Ca$_{2}$PdCuP$_{2}$ [P$\bar{6}$m2, hexagonal]; HISS (remark: doubtful); density of states within about 0.4 eV of the Fermi level: 0.164 states/eV per atom
TiCo6Si6 [P-31m], Sb substituting for Si (site 1 of 3), 1 in 18; DFT-PBEsol; density of states within about 0.4 eV of the Fermi level: 0.680 states/eV per atom; spin polarisation near the Fermi level: -0.44 %; largest spin moment on one atom: 0.081 μB
Ag$_{7}$HgAl$_{4}$ [P1, triclinic], near configuration; DFT-PBEsol; density of states within about 0.4 eV of the Fermi level: 0.259 states/eV per atom
Zr$_{6}$Al$_{2}$P [P$\bar{6}$2m, hexagonal], neutral $\mathrm{Zr_{i}}$ defect, cell size N$_{atoms}$ = 27; DFT-HSE06; density of states within about 0.4 eV of the Fermi level: 0.564 states/eV per atom
Ta$_{3}$Ru [Fm$\bar{3}$m, cubic], neutral $\mathrm{V_{Ta}}$ defect (next to 4 Ru and 4 Ta), cell size N$_{atoms}$ = 32; TM; density of states within about 0.4 eV of the Fermi level: 0.782 states/eV per atom
mitrofanovite Pt3Te4 [R-3m]; DFT-HSE06; density of states within about 0.4 eV of the Fermi level: 0.271 states/eV per atom
TiIrCo2 [P4/mmm], Zr substituting for Ti, 1 in 8; DFT-PBEsol; density of states within about 0.4 eV of the Fermi level: 1.157 states/eV per atom
NiCu$_{2}$Al [Cm, monoclinic], neutral $\mathrm{V_{Al}}$ defect, cell size N$_{atoms}$ = 36; DFT (LDA); density of states within about 0.4 eV of the Fermi level: 0.550 states/eV per atom
WPd9Zn2 [P4/mmm], Au substituting for Pd (site 3 of 4), 5.56% Au; DFT-PBEsol; density of states within about 0.4 eV of the Fermi level: 0.634 states/eV per atom
Hf$_{4}$InC$_{2}$As [P$\bar{6}$m2, hexagonal], neutral $\mathrm{In_{i}}$ defect, cell size N$_{atoms}$ = 32; SCAN+rVV10; density of states within about 0.4 eV of the Fermi level: 0.241 states/eV per atom
Ca$_{2}$Zn$_{3}$InGa$_{4}$ [P$\bar{4}$m2, tetragonal], neutral $\mathrm{H_{i}}$ defect, cell size N$_{atoms}$ = 30; DFT-HSE06; density of states within about 0.4 eV of the Fermi level: 0.244 states/eV per atom
Zr$_{3}$AlCN [P$\bar{3}$m1, trigonal]; DFT-PBEsol; density of states within about 0.4 eV of the Fermi level: 0.384 states/eV per atom
ZrMnPt2 [P4/mmm], neutral Zr vacancy, 32-atom cell; DFT-r2SCAN; density of states within about 0.4 eV of the Fermi level: 0.482 states/eV per atom; spin polarisation near the Fermi level: -65.30 %; net spin moment of the cell: 27.57 μB; largest spin moment on one atom: 3.942 μB
Ta$_{4}$V$_{5}$WC$_{5}$ [P3m1, trigonal]; DFT (LDA); density of states within about 0.4 eV of the Fermi level: 0.480 states/eV per atom
Ta$_{2}$MoAlN$_{2}$ [P4/nmm, tetragonal], neutral $\mathrm{V_{Ta}}$ defect (site 2 of 2), cell size N$_{atoms}$ = 48; DFT-r2SCAN; density of states within about 0.4 eV of the Fermi level: 0.237 states/eV per atom
ScCu5Ga7 [C2], neutral Ga vacancy (next to 6 Cu, 7 Ga and 1 Sc), 26-atom cell; vdW-DF2; density of states within about 0.4 eV of the Fermi level: 0.325 states/eV per atom
Cu2ZnGeS2Te2 [Fmm2], neutral antisite zinc on the tellurium sublattice (Zn(Te)), 32-atom host supercell; SOGGA; density of states within about 0.4 eV of the Fermi level: 0.180 states/eV per atom
A15 Nb$_{3}$Bi; optPBE-vdW; density of states within about 0.4 eV of the Fermi level: 0.710 states/eV per atom
InGaS$_{2}$ [I4/mcm, tetragonal]; r²SCAN+SOC; density of states within about 0.4 eV of the Fermi level: 0.089 states/eV per atom
Ta3Ni [Pm-3n], neutral N interstitial, 32-atom cell; v2-sregTM; density of states within about 0.4 eV of the Fermi level: 0.899 states/eV per atom
Zr$_{3}$Ta$_{5}$C$_{8}$ [C2/m, monoclinic]; HISS; density of states within about 0.4 eV of the Fermi level: 0.208 states/eV per atom
Ti$_{4}$Si$_{2}$CN [P$\bar{3}$m1, trigonal], neutral $\mathrm{V_{Ti}}$ defect (next to 3 N), cell size N$_{atoms}$ = 32; DFT-r2SCAN; density of states within about 0.4 eV of the Fermi level: 0.382 states/eV per atom
MnCoPt6 [P4/mmm], neutral Pt vacancy (next to 4 Mn and 8 Pt), 32-atom cell; DFT-PBEsol (remark: not the ground state); density of states within about 0.4 eV of the Fermi level: 1.139 states/eV per atom; spin polarisation near the Fermi level: -19.88 %; largest spin moment on one atom: 3.794 μB
molybdenum diphosphide [Cmc2$_{1}$, orthorhombic]; DFT-HSE06; density of states within about 0.4 eV of the Fermi level: 0.125 states/eV per atom